{"compound": "SrEuTcH6", "space_group": "F-43m", "method": "r2SCAN meta-GGA", "electron DOS effective mass [m_0]": 8.7, "conduction band effective density of states Nc at 300 K [per cm³]": 6.4e+20, "energy offset of the next same-spin conduction band [eV]": 1.73, "E_CBM(opposite spin) − E_CBM [eV]": 1.75, "effective hole mass [m_0]": 15, "density of states effective mass of holes [m_0]": 16}
{"compound": "Ba4SeCl6", "space_group": "#44", "method": "r²SCAN+rVV10", "electron DOS effective mass [m_0]": 0.94, "conduction band effective density of states Nc at 300 K [per cm³]": 2.3e+19, "energy distance from the lowest conduction band to the next [eV]": 0.77, "effective hole mass [m_0]": 5.4, "density of states effective mass of holes [m_0]": 8.3, "effective DOS Nv (T = 300 K) [per cm³]": 6e+20}
{"compound": "calciolangbeinite-C (K2Ca2(SO4)3)", "method": "r2SCAN meta-GGA", "electron DOS effective mass [m_0]": 0.58, "conduction band effective density of states Nc at 300 K [per cm³]": 1.1e+19, "energy distance from the lowest conduction band to the next [eV]": 1.02, "effective hole mass [m_0]": 42, "density of states effective mass of holes [m_0]": 19, "effective DOS Nv (T = 300 K) [per cm³]": 2.1e+21}
{"compound": "KCeON", "space_group": "R3m", "method": "r2SCAN meta-GGA", "electron DOS effective mass [m_0]": 16, "conduction band effective density of states Nc at 300 K [per cm³]": 1.6e+21, "energy distance from the lowest conduction band to the next [eV]": 0.20, "effective hole mass [m_0]": 3.3, "density of states effective mass of holes [m_0]": 12, "effective DOS Nv (T = 300 K) [per cm³]": 1e+21}